PW91 gives neutral interstitial S in InPS4 [I-4, No. 82] (30-atom cell, from the pure elements) (remark: doubtful: it includes the strain energy of another functional's geometry) a ΔEf of 0.99 eV.

DFT-PBE predicts that neutral Te on the Zn site in ordered ZnTe0.75S0.25 [P-43m, No. 215] (32-atom cell, from the pure elements) (remark: doubtful: it includes the strain energy of another functional's geometry) has a ΔEf of 2.96 eV.